DFT results

According to r²SCAN, the (001) surface of Sc5TaC4 in C2/m (ending in half a plane of Sc over Sc and C) has an out-of-plane displacement of outer scandium atoms (positive away from the slab centre) of -0.20 angstrom.
At the r2SCAN+rVV10 level, the Au₂Tl₂P₂Se₆(100) surface in C2/m (outermost layer Tl, subsurface Se and 2 Se) shows a filled surface-state level above E_v of 0.11 eV and a mean in-plane tensile surface stress of 0.1 N/m.
At the r2SCAN with HSE06 band edges level, Ta substituting for W (Ta_W) in WBaO₄-II (4e Wyckoff site, (x, y, z) = (0.01, 0.16, 0.42)) (remark: further charges may be stable) shows a ZPL (e⁻ capture at q = 0) of 3.89 eV, a reorganisation energy λ for electron capture by a centre of charge 0 of 1.35 eV, an average phonon energy for electron capture in charge state 0 of 48 meV, a lower-bound Huang-Rhys factor for capture of an electron by the defect with charge 0 of 28.2, a classical barrier for nonradiative electron capture in the 0 charge state of 1.19 eV and an E_em (radiative e⁻ capture, initial charge 0) of 2.54 eV.
According to HSE, Zr substituting for La (Zr_La) in Ta₃LaO₉ in C2/m has a trap level E_t − E_v (+/0) of 3.79 eV and a donor ionization energy (+/0) of 0.00 eV.
At the HSE level, the ZnCd₇Te₈(210) surface in F4̄3m (outermost layer half a plane of Cd, subsurface Te, from the bulk band edges) shows an EA of 4.21 eV.
At the r2SCAN+rVV10 level, the (100) surface of AgSbO(SeO3)2 in Cmcm (ending in Se over O) shows a calculated surface electronic gap of 2.18 eV.
At the DD-RSH-CAM level, an As-on-Se antisite (As_Se) in LaSrAsSe in R3m shows an acceptor ionization energy (0/-) of 0.03 eV and a trap depth E_c − E_t (0/-) of 1.43 eV.
At the r2SCAN with HSE06 band edges level, Ga on In's site in In3GaO6 in R-3 shows an emission FWHM at room temperature for electron capture in charge state +1 of 0.61 eV.
At the r²SCAN level, a vacancy neighboring interstitial Li (V_Ge–Liᵢ) in Ge (remark: the atom fills the vacancy) shows an E_b ((V_Ge–Liᵢ)⁻ formed from V_Ge²⁻ + Liᵢ⁺, positive if bound) of 1.08 eV, an E_b ((V_Ge–Liᵢ)²⁻ formed from V_Ge³⁻ + Liᵢ⁺, positive if bound) of 1.31 eV and an E_b ((V_Ge–Liᵢ)³⁻ formed from V_Ge⁴⁻ + Liᵢ⁺, positive if bound) of 1.55 eV.
At the r²SCAN level, a randomly mixed alloy of Y₀.₂₆₇La₀.₇₃₃Ir₃B₂ in P6/mmm shows an average NN distance d(La–La) of 3.11 angstrom, a mean nearest-neighbor La–Y bond distance of 3.13 angstrom, a mean nearest-neighbor La–Ir bond distance of 3.18 angstrom, a mean nearest-neighbor La–B bond distance of 3.19 angstrom, an average NN distance d(Y–Y) of 3.11 angstrom and a mean nearest-neighbor Y–Ir bond distance of 3.15 angstrom.
At the HSE level, the RuNiHf₂Sb₂(001) surface in I4̄2d (outermost layer Hf₂Sb₂, subsurface NiRu, from the bulk band edges) shows a valence band maximum below the vacuum level of 3.96 eV.
At the r²SCAN level, interstitial H neighboring interstitial H (Hᵢ–Hᵢ) in quartz (SiO₂) in P3₂21 (remark: H_i–H_i(+2) is lower with its parts further apart) shows an E_b ((Hᵢ–Hᵢ)²⁺ formed from Hᵢ⁺ + Hᵢ⁺, positive if bound) of -1.15 eV.
At the r2SCAN+rVV10 level, CaIBr in P2₁/m shows an energy cost of exfoliation per unit area (ΔE_exf) of 9.0 meV/Å², an exfoliation energy per atom of 49 meV atom⁻¹ and an exfoliation energy from a more stable stacking of 9.7 meV/Å².
According to r2SCAN with HSE06 band edges, Al on Ge's site in half-Heusler TiPtGe in F-43m (in the growth that favours it most) has a charge-state 0 formation energy (E_F at the VB maximum) of 0.54 eV and a charge-state -1 formation energy (E_F at the VB maximum) of 0.58 eV.
At the r²SCAN level, migration of the N_O–V_O pair in tetragonal TiSrO₃ (1+ charge state) (remark: The test that the top is a first-order saddle didn't settle; this method missed its lab check) shows a migration barrier in all three dimensions of 1.48 eV.
At the r²SCAN level, a neutral N vacancy in Li3FeN2 in Ibam (N-rich) shows a formation energy before relaxation of 3.41 eV and a variation of the total magnetic moment of 1 Bohr magnetons.